First-principles data

crystal  symmetry  system  functional  remark  result
CdCu$_{4}$  I4/m, no. 87  -  r2SCAN  without LO-TO splitting  highest-frequency Γ mode without LO–TO splitting 203 cm^-1
VPd$_{2}$Ag  P4/mmm, no. 123  -  HISS  -  computed electronic band gap 0.00 eV
Hf$_{2}$GaC  R$\bar{3}$m, no. 166  uniaxial strain ∥ [11$\bar{2}$0]: +1.5%  r2SCAN+SOC  -  computed electronic band gap 0.00 eV
Ba2HFI2  P-4m2, No. 115  -  r2SCAN  -  mean atomic volume 29.2 Å3/atom